Calculated properties

rev-vdW-DF2 predicts that interstitial hydrogen within the layer of free-standing single-layer 2H-WS2 (remark: the same atoms are lower as another defect; not checked against measurements) has a binding energy of the free neutral atom to the sheet (positive if bound) of 0.52 eV.